DFT results

We ran r2SCAN+rVV10 on a-GaGeAsSe (atomic ratio Ga:Ge:As:Se = 12:46:11:31) (remark: a learned potential made the glass) and found that its density is 5.023 g/cm³, its Young's modulus is 50.5 GPa, its mean coordination is 3.43, its mean bond length is 2.480 Å and its formation energy is -0.110 eV/atom.